Simulation summary

intermetallic Ca2YZn9 [R-3m, rhombohedral] | DFT (r2SCAN) | real part of the dielectric function at 633 nm: -17 | Im(ε) at 633 nm: 17
intermetallic Ti2CuZn [P4/mmm, tetragonal] | DFT (r2SCAN) | real part of the dielectric function at 633 nm: -0.97 | Im(ε) at 633 nm: 20
Hf4Co7Si6 (hafnium cobalt silicide) [Im-3m, cubic] | DFT (r2SCAN) | real part of the dielectric function at 633 nm: 2.9 | Im(ε) at 633 nm: 29
TlAgCd2F8 (thallium silver cadmium fluoride) [Pmmm, orthorhombic] | DFT (r2SCAN) | real part of the dielectric function at 633 nm: 2.9 | Im(ε) at 633 nm: 0.19
Y3Al2Sn2 [Immm] | DFT (r2SCAN) | real part of the dielectric function at 633 nm: 7.9 | Im(ε) at 633 nm: 20
Mg3Au2In3 [P-62m] | DFT (r2SCAN) | real part of the dielectric function at 633 nm: -32 | Im(ε) at 633 nm: 18
Mn2Pt8P (manganese platinum phosphide) [P4/mmm, tetragonal] | DFT (r2SCAN) | real part of the dielectric function at 633 nm: -3.5 | Im(ε) at 633 nm: 28
intermetallic TiZn7 [R-3m, rhombohedral] | DFT (r2SCAN) | real part of the dielectric function at 633 nm: 5.4 | Im(ε) at 633 nm: 32